{"compound": "YAl3", "space_group": "P63/mmc", "system": "antisite Y on the Al sublattice (YAl)", "method": "RPBE + dilute-defect thermodynamics", "remark": "not checked against measurements", "low-T effective defect formation energy, E_f^eff, for the on-stoichiometry crystal [eV]": 2.64}
{"compound": "an isolated pair of neutral Sc and Zn atoms", "system": "lowest electronic state found", "method": "scalar-relativistic r²SCAN", "highest occupied molecular orbital energy at a separation of 0.2 Å [eV]": -4.52, "highest occupied molecular orbital energy at a separation of 0.25 Å [eV]": -4.19, "highest occupied molecular orbital energy at a separation of 0.3 Å [eV]": -5.09, "highest occupied molecular orbital energy at a separation of 0.35 Å [eV]": -4.36, "highest occupied molecular orbital energy at a separation of 0.4 Å [eV]": -4.39, "highest occupied molecular orbital energy at a separation of 0.45 Å [eV]": -4.69}
{"compound": "amorphous HfO2 with 6.7 OH per nm²", "system": "reaction [C6H6N]* + Ru(tmm)(CO)3 → [C6H6N]Ru(tmm)(CO)2* + CO (Ru(tmm)(CO)3 = tricarbonyl(trimethylenemethane)ruthenium) at a full inhibitor layer of aniline (bound by aniline + OH* → C6H6N* + H2O; 4.2 per nm²), 1.19 nm² cell", "method": "r²SCAN+rVV10", "remark": "not checked against measurements; from a constrained structure, not a true saddle; one patch of a glass that a learned potential made", "apparent barrier (transition state vs. separated reactants) [eV]": 3.83, "transition-state energy relative to the adsorbed state [eV]": 4.32}
{"compound": "AlN (wurtzite), Ca content 4.17% and Sn content 4.17% of cation sites", "system": "stress-free, one quasi-random Al44Ca2Sn2N48 cell", "method": "r²SCAN+rVV10", "mass density ρ [g/cc]": 3.492, "effective polar phonon frequency for E ⊥ c [cm-1]": 649, "effective polar-mode frequency along the c-axis [cm-1]": 587}
{"compound": "KNbO3 (perovskite)", "system": "stress-free, space group R3m, pseudocubic axes a ≤ b ≤ c", "method": "LDA", "remark": "not checked against measurements; one mode may be slightly unstable", "mean polar displacement Δ_Nb along a [angstrom]": 0.078, "site-averaged Nb polar displacement δb [angstrom]": 0.078, "mean Nb polar displacement along the c axis [angstrom]": 0.080}
{"compound": "alpha-Al2O3", "space_group": "R-3c", "system": "interstitial Ru, net spin 0 μB at charge +2 and 1 μB at charge +1", "method": "r²SCAN", "remark": "such values missed their lab check", "full width at half maximum of the emission band at 0 K for hole capture at charge +1 [eV]": 0.81}
{"compound": "tetragonal P42/nmc ZrO2 (100) film sandwiched between W(110) electrodes under short-circuit conditions", "system": "8 cation planes thick, clamped to the polar phase's lattice, pseudocubic indices, fourfold axis in the plane along the polar phase's long axis, bcc W strained to fit the film, abrupt single-domain model", "method": "PBEsol on r²SCAN+rVV10 geometries", "remark": "the same calculation in HSE06 missed its lab check", "electron injection barrier (average of top and bottom contacts) [eV]": 0.70, "(Φp,top + Φp,bottom)/2 [eV]": 3.35}
{"compound": "Cu(111) (clean surface)", "system": "reaction RuCp2 → C10H9Ru* + H* (by C-H scission; RuCp2 = bis(cyclopentadienyl)ruthenium) at a full inhibitor layer of acetylacetone (enol) (bound by Hacac → C5H7O2* + ½ H2; 2.7 per nm²), less one molecule per cell,, 1.48 nm² cell, gas at 10 Pa", "method": "transition-state theory on optB88-vdW//r²SCAN+rVV10", "remark": "not checked against measurements; the inhibitors move aside, over an unknown barrier; with estimated vibrations", "kB T² d ln k/dT for the reaction from the adsorbed state at 250 °C [eV]": 1.43, "log k (base 10, k in s⁻¹) for the surface reaction from the adsorbed state at 250 °C": -1.1, "log10 of the reverse rate constant in s⁻¹ at 250 °C": 4.7, "log10 of the reaction probability at 250 °C": -7.7}
{"compound": "single Ir atom adsorbed on a pseudomorphic Pt single layer on Ir(111)", "method": "transition-state theory on PBEsol with r²SCAN+rVV10's prefactor", "remark": "not checked against measurements; functionals disagree on its spin; the added element's arrangement is assumed", "rate constant k_hop(25 °C) per path, easiest direction [s⁻¹]": 3.8e+07, "rate constant k_hop(100 °C) per path, easiest direction [s⁻¹]": 3.3e+08, "rate constant k_hop(250 °C) per path, easiest direction [s⁻¹]": 3.9e+09, "rate constant k_hop(400 °C) per path, easiest direction [s⁻¹]": 1.5e+10}
{"compound": "amorphous SiO2 with 4.1 OH per nm²", "system": "C atom (in a molecule with no bond to the surface; bonded to 3 H and C; one of 2 alike) of intact adsorbed iPrOH, coverage 0.69 per nm²", "method": "HSE06 ΔSCF on r²SCAN+rVV10 geometries", "remark": "not checked against measurements; one small patch, and a learned potential made the glass; the surface is metastable, as it has a lower form", "core-level C 1s binding-energy shift (relative to C bonded to 3 H and C in gaseous iPrOH) [eV]": -0.61}
{"compound": "extra Al atom in PSG with P:Si = 1:8", "system": "charge 0, mean over cells' lowest sites", "method": "HSE06 on r²SCAN geometries", "remark": "not checked against measurements; the glass is a bond-switching model; charge or spin leaves the guest in some cells", "solution energy relative to a free Al atom [eV]": -4.66}
{"compound": "aqueous conversion of [Bi(C2O4)(H2O)6]⁺ (square antiprismatic, singlet, ligand bound by 2 carboxyl O) to [Bi(C2O4)(H2O)5]⁺ (pentagonal bipyramidal, singlet, ligand bound by 2 carboxyl O)", "system": "balanced by liquid water; ligand, in any protonation state: oxalate", "method": "LC-ωPBE-D3(BJ)/SMD//B3LYP-D4 with no outer waters", "remark": "not checked against measurements", "standard Gibbs energy change at 25 °C [kJ mol⁻¹]": -7.6}
{"compound": "CuAu-I ordered GaInAs2", "space_group": "P-4m2", "system": "H–vacancy defect pair (H_i–V_As), In and Ga in alternate (001) planes (the real alloy is mostly random), charge 0, atom: In with 3 As at 2.67 to 2.78 Å and 1 In at 2.97 Å, 2.2 Å from the defect", "method": "r²SCAN ΔSCF", "remark": "such values missed their lab check, which had only other elements; one k-point can split like atoms by about 0.3 eV", "change in indium 3d binding energy from its perfect-crystal value [eV]": -0.15, "initial-state term of ΔEB(In 3d) (defective minus perfect crystal) [eV]": -0.03, "core-hole screening component of the indium 3d XPS chemical shift vs. the defect-free crystal [eV]": -0.12}
{"compound": "HfCl4 adsorbed on bare CoSi2(111), ending in a Si-Co-Si trilayer", "system": "coverage 0.91 per nm², intact", "method": "rev-vdW-DF2", "remark": "at best metastable, as a reacted form is lower in r2SCAN+rVV10", "minimum Hf-Co distance between adsorbate Hf and surface Co [angstrom]": 2.63}
{"compound": "gas-phase reaction Al(CH3CH(CH2)CH3)2(MeCp) → AlH(CH3CH(CH2)CH3)(MeCp) + CH3C(CH2)CH3", "method": "transition-state theory on PBE0-D3(BJ) with Lindemann falloff", "remark": "the same calculation in ωB97M-V missed its lab check on main-group rates", "log10 of the rate constant in s⁻¹ at 300 °C in 100 Pa of N2": 0.7}
{"compound": "beta-Si3N4", "system": "Ti-for-Si substitution (TiSi), in its lowest form at each charge", "method": "HSE06", "remark": "the supercell may bias an open shell's anisotropy; not checked against measurements", "gradient of formation energy against tensile biaxial strain, (001) plane, charge -1, p-type limit (EF at VBM) [meV/%]": -172, "lowest slope of formation energy vs. tensile strain among defect orientations, uniaxial stress along [100], charge -1, Fermi level at the valence band maximum [meV/%]": -94, "formation energy change per unit tensile strain under [100] uniaxial stress, highest value over orientations, q = -1, EF at the valence band maximum [meV/%]": -25}
{"compound": "Ta/Mo(110), single adatom at a close-packed step", "method": "transition-state theory on PBEsol with r²SCAN+rVV10's prefactor", "remark": "the same calculation in r2SCAN+rVV10 missed its lab check on barriers", "k_terrace per path for hopping (T = 25 °C) [s⁻¹]": 430, "k_terrace per path for hopping (T = 100 °C) [s⁻¹]": 35000, "k_terrace per path for hopping (T = 250 °C) [s⁻¹]": 5.3e+06, "k_terrace per path for hopping (T = 400 °C) [s⁻¹]": 8.5e+07}
{"compound": "fluorinated silica glass (SiOF) at 7 at.% F (simulated as Si36F8O68)", "system": "reaction Si-F + HBr → Si-Br + HF of one molecule with one Si-F bond, at one 1.58 Å bond picked as typical, with the attacked Si bonded to F at 1.58, O at 1.60, O at 1.62 and O at 1.62 Å, and the leaving F to 1 Si", "method": "r²SCAN+rVV10", "remark": "this method missed its lab check on reaction energies; the glass is a bond-switching model", "ΔEr (free gas + empty glass → reacted glass + free gaseous byproduct, < 0 if favorable) [eV]": 0.81}
{"compound": "amorphous InGaO_x (In/Ga = 3/1)", "system": "O atom (bonded to 2 In and 1 Ga; 3.52 Å from the defect) at an O vacancy holding two H (charge 0; as two H on metals; the missing O was bonded to 2 In and 2 Ga; nearest metals Ga at 2.1 Å, In at 2.1 Å, Ga at 2.2 Å, In at 2.5 Å and Ga at 3.3 Å)", "method": "r²SCAN", "remark": "such values missed their lab check; a learned potential made the glass", "oxygen-17 quadrupolar coupling C_Q [MHz]": 4.44, "quadrupolar asymmetry": 0.86}
{"compound": "bare Pt(111) slab", "system": "Ru atom (in C5H5Ru; bonded to 5 C, and to 4 Pt of the surface) of the adsorbed product of the step RuCp2 → Ru(C5H5)* + C5H5*, coverage 0.94 per nm²", "method": "r²SCAN ΔSCF on r²SCAN+rVV10 geometries", "remark": "its lab check passed, but had no case like this; the program warned about the relaxation's electronic state; its calibration, in a metal, may not carry over; the product may have lower forms; less sure for a transition metal in a compound", "Ru 3d5/2 core-level binding energy (CLBE, Fermi-level reference, aligned to one measured peak) [eV]": 279.68}
{"compound": "surface reaction CH3C(C)C(CH2)O* + O* ⟶ CH3C(C)C(CH)O* + OH* on the Ru(0001) slab", "method": "harmonic transition-state theory on rev-vdW-DF2", "remark": "this method missed its lab check on barriers", "log10 of the forward rate constant in site⁻¹ s⁻¹ at 200 °C and unit coverages": -5.4, "log10 of the forward rate constant in site⁻¹ s⁻¹ at 300 °C and unit coverages": -2.1, "log10 of the forward rate constant in site⁻¹ s⁻¹ at 400 °C and unit coverages": 0.1, "log10 kb (s⁻¹ per site, unit coverages) at 300 °C": 2.9}
{"compound": "AlN", "space_group": "P63mc", "system": "beryllium on an aluminum site at an I2-type (0001) stacking fault, charge -1", "method": "HSE06 on r²SCAN geometries", "remark": "not checked against measurements", "dopant segregation energy at the site closest to the fault plane, taken from the side of the polar fault with the lower dopant energy, negative values meaning segregation is favored [eV]": 0.315, "dopant segregation energy at the most favorable site near the fault, taken from the side of the polar fault with the lower dopant energy, negative values meaning segregation is favored [eV]": 0.052}
{"compound": "amorphous 2:1:2 indium-gallium-zinc oxide", "system": "O atom (bonded to 3 In; 3.22 Å from the defect) at interstitial H (charge +1; as a hydroxyl; nearest metals Ga at 2.3 Å, Ga at 2.3 Å, Zn at 2.7 Å, In at 2.8 Å and Zn at 3.0 Å)", "method": "r²SCAN", "remark": "not checked against measurements; a learned potential made the glass; without the cell's charged background, about 0.2 eV higher per unit of positive charge; with the core hole its sign may differ", "initial-state O 1s core-level binding energy shift relative to the O average in the defect-free film [eV]": -0.75, "O 1s binding energy shift without final-state effects, relative to the same atom in the absence of the defect [eV]": 0.00}
{"compound": "graphene-adsorbed H2S (free-standing sheet, no substrate)", "system": "coverage 0.77 per nm², intact", "method": "r²SCAN+rVV10", "shortest nonbonded S···C distance between adsorbate S and surface C [angstrom]": 3.33, "largest adsorption-induced change in S-H bond length [angstrom]": 0.002}